Calculated properties

Calculations on the gallium–titanium complex (Ga(Zr)–Ti(Zr)) in baddeleyite (zirconium dioxide) (charge 0, spin 1/2, about C1 symmetry, nucleus: Zr with 7 O at 2.05 to 2.23 Å, 2.15 Å from the atom with the most spin) with DFT-HSE06 (remark: hardly checked against measurements for such a metal; a lower, rearranged state exists; the isotropic part lacks core polarization) yield an axial ⁹¹Zr hyperfine coupling b (A∥ = a + 2b) of 0.26 MHz.